Calculated properties

compound; symmetry; system; functional; remark; result
VBiO4; Pmn21; -; DFT-PBEsol; -; magnetic moment 0.00 μ_B/atom
Li3SeCl; R3m; -; r²SCAN+rVV10; -; magnetic moment 0.00 μ_B/atom
SnCuSc; P63mc; -; DFT-HSE06; -; V/N 19.2 Å3/atom
InSrCl3; Cmc21; -; r²SCAN+rVV10 with independent particles and HSE06's gap, where absorption reaches 1 per μm; by direct transitions alone, 0.38 eV above the indirect gap; photon energy at α = 1 × 10⁴ cm⁻¹ 4.30 eV
B2 CoTi; Pm-3m; -; DFT-r2SCAN; -; "calculated density 6.65 g cm⁻³; cohesive energy Ec 5.11 eV atom⁻¹; N(EF) 0.577 per eV per atom"
HfScI6; R3; -; r²SCAN+rVV10; -; "calculated density 5.49 g cm⁻³; E_hull (compound itself excluded from the hull) 57 meV atom⁻¹; cohesive energy Ec 3.60 eV atom⁻¹; N(EF) 0.69 per eV per atom"
NiAs-type BeTe; -; -; DFT-r2SCAN; -; "shear modulus 15 GPa; tensile modulus 41 GPa"
NbZr2P3; P63/mmc; wavelength: 633, thickness: 10; PBEsol, for the best-conducting or the mean polarisation; above a zero of ε1 at 2.81 eV that is too damped to count; lowest plasmon energy ħω_p (highest-conductivity or averaged polarization) 19.26 eV